r2SCAN+rVV10 with HSE06 band edges gives the Sr_Ag defect in AgCd2InS4 (I-42m, #121) (in the growth that favours it most) a formation energy with Fermi level in mid gap of 1.05 eV. r2SCAN with HSE06 band edges predicts that the S_i defect in BaAg2S2 (P-3m1, #164) (in the growth that favours it most) has a formation energy with Fermi level in mid gap of 1.35 eV. HSE gives the (0001) indium(III) fluoride surface (R-3c, #167) (a half-occupied layer of F termination above In, from the bulk band edges) an electron affinity of 6.4 eV. HSE predicts that the (102) SrAgTeF surface (P4/nmm, #129) (AgF termination above Te, from the bulk band edges) has an ionization energy of 4.6 eV. r2SCAN+rVV10 with HSE06 band edges predicts that the Sb_i defect in K6Na3GaSb4 (P6_3/mmc, #194) has a transition level above valence band (+1/0) of 0.02 eV and a transition level below conduction band (+1/0) of 1.36 eV. r2SCAN+U+rVV10 predicts that Pb2MnBr6 (C2/m, #12) has a layer ionisation energy of 7.06 eV, a layer electron affinity of 3.65 eV, a layer net moment of 5 μB per formula unit, a layer thickness between outermost nuclei of 3.45 Å, a layer spacing in the crystal of 5.64 Å and a shortest contact between layers of 3.54 Å. r²SCAN gives the (001) Ti3Ta3Si4 surface (Amm2, #38) (Si termination above Ti) a work function of 4.5 eV. r2SCAN+U predicts that the (103) Mg2NiO3 surface (Immm, #71) (Mg2NiO3 termination above Mg2NiO3) has an empty surface states below conduction bottom of 0.72 eV and a tensile surface stress averaged over directions of 3.5 N/m. HSE predicts that the (100) surface of BiS2 (P21) (ending in S over S and BiS, from the bulk band edges) has an ionization energy of 6.0 eV. r²SCAN predicts that the (001) Cu3AsSe2S2 surface (C2, #5) (a half-occupied layer of Cu termination above Se) has an outer atoms move out from slab middle (Cu) of -1.04 Å. HSE gives the B_Si-Sn_Si associate in elemental silicon a binding energy (positive if they attract) (Fermi level at the valence band's top) of 0.18 eV, a binding energy (positive if they attract) (Fermi level at mid-gap) of 0.18 eV, a binding energy (positive if they attract) (Fermi level at the conduction band's bottom) of 0.18 eV and a binding energy (positive if they attract) (between neutral defects) of 0.18 eV. r2SCAN with HSE06 band edges gives Cl on O's site in Sr6TiO8 (Fm-3m) (site 24e at 0.2 0 0) (remark: further charges may be stable) a unpaired electrons (charge +1) of 0.00 and a unpaired electrons (charge 0) of 1.